Calculated properties

crystal  case  theory  remark  RA_doped − RA_clean [fΩ m²]  areal resistance [fΩ m²]  R̄ [%]  Landauer conductance divided by cross-sectional area [×10¹⁵ S/m²]
substitutional Ta on Si sites at the (113) twin boundary in C54 TiSi2  2.79 solute atoms per nm², with a the shortest axis and c the longest  PBEsol + Landauer transport  the same calculation in r2SCAN missed its lab check on pure metals' clean boundaries; may not be converged  0.14  1.79  51.8  0.2889